When LiBPbO4 (space group I-4) is calculated with DFT (PBE), the ΔEf is -1.69 eV per atom. When molybdenum phosphide (space group P6_3/mmc) is calculated with DFT (PBEsol), the ΔEf is -0.73 eV per atom.